Crystal & Method & Remark & Result & lab value \\
\hline
ZnSnP2(100) on top of ZnGeAs2(100), coincidence cell 2 & r2SCAN+rVV10 with dielectric-dependent hybrid r2SCAN band edges & not checked against measurements & valence band step from ZnGeAs2 to ZnSnP2 -0.46 eV; conduction band step from ZnGeAs2 to ZnSnP2 0.34 eV & - \\
CuBr(110) on top of ZnGeAs2(110) & HSE06 hybrid DFT & this method missed its lab check & valence band step from ZnGeAs2 to CuBr -0.38 eV; conduction band step from ZnGeAs2 to CuBr 0.75 eV & - \\
CuAlTe2(103) on top of CuGaTe2(103), coincidence cell 2 & r2SCAN+rVV10 & not checked against measurements & valence band step from CuGaTe2 to CuAlTe2 -0.20 eV; conduction band step from CuGaTe2 to CuAlTe2 0.76 eV & - \\
I-42d CuBSe2(103) on I-42d CuAlS2(103) & r2SCAN+rVV10 with dielectric-dependent hybrid r2SCAN band edges & not checked against measurements & valence band step from CuAlS2 to CuBSe2 1.04 eV; conduction band step from CuAlS2 to CuBSe2 -0.03 eV & - \\
LiCoO2(10-14) on top of AlSb(110) & r2SCAN+rVV10 with HSE06 band edges & - & valence band step from AlSb to LiCoO2 -1.90 eV; conduction band step from AlSb to LiCoO2 0.80 eV & - \\
CdTe(100) on top of ZnSnSb2(100), coincidence cell 3 & r2SCAN+rVV10 with dielectric-dependent hybrid r2SCAN band edges & not checked against measurements & valence band step from ZnSnSb2 to CdTe -1.26 eV; conduction band step from ZnSnSb2 to CdTe 0.03 eV & - \\
Y2O3(110) on top of PbSe(110) & r2SCAN+rVV10 with HSE06 band edges & - & valence band step from PbSe to Y2O3 -2.44 eV & - \\
cubic ZnS(100) on top of B6O(01-12) & r2SCAN+rVV10 with HSE06 band edges & - & valence band step from B6O to ZnS -0.93 eV; conduction band step from B6O to ZnS -0.33 eV & - \\
trigonal SiO2(10-10) on top of HfO2(010) (Pbca) & r2SCAN+rVV10 with HSE06 band edges & - & valence band step from HfO2 to SiO2 -0.45 eV; conduction band step from HfO2 to SiO2 1.40 eV & - \\
NdAlO3(11-20) on top of rhombohedral GeTe(11-20) & r2SCAN+rVV10 with HSE06 band edges & 4f levels left out & valence band step from GeTe to NdAlO3 -3.66 eV; conduction band step from GeTe to NdAlO3 1.31 eV & - \\
ScAlN2(100) [wurtzite (11-20)] on top of PbZrO3(011) & r2SCAN+rVV10 with HSE06 band edges & - & valence band step from PbZrO3 to ScAlN2 0.24 eV; conduction band step from PbZrO3 to ScAlN2 0.92 eV & - \\
SiO2(001) (P41212) on top of MgIn2S4(100) & r2SCAN+rVV10 with HSE06 band edges & - & valence band step from MgIn2S4 to SiO2 -2.07 eV; conduction band step from MgIn2S4 to SiO2 2.76 eV & - \\
F-43m SiGe(110) on Fd-3m Si(110) & r2SCAN+rVV10 with HSE06 band edges & not checked against measurements & valence band step from Si to SiGe 0.49 eV; conduction band step from Si to SiGe 0.38 eV & the interface of Si with Si0.5Ge0.5: valence band offset 0.24 eV (Si0.5Ge0.5's edge is the higher, film, strained, on Si0.75Ge0.25 buffer, error 60 meV, in situ x-ray photoemission), conduction band offset 30 meV (Si0.5Ge0.5's edge is the higher, film, strained, on unstrained Si (y = 0), error 60 meV, in situ x-ray photoemission) \\
PbTe(100) on top of Ge(100) & r2SCAN+rVV10 with dielectric-dependent hybrid r2SCAN band edges & this method missed its lab check & valence band step from Ge to PbTe -0.80 eV; conduction band step from Ge to PbTe -1.00 eV & the interface of Ge with PbTe: valence band offset 0.35 eV (Ge's edge is the higher, (100) face, amorphous Ge on PbTe(100), photoemission) \\
BeS(100) on top of SrS(100) & r2SCAN+rVV10 with HSE06 band edges & - & valence band step from SrS to BeS 0.72 eV; conduction band step from SrS to BeS 1.38 eV & - \\
ZnTe(110) on top of RbDyO2(10-14) & r2SCAN+rVV10 with HSE06 band edges & 4f levels left out & valence band step from RbDyO2 to ZnTe 1.18 eV; conduction band step from RbDyO2 to ZnTe -1.82 eV & - \\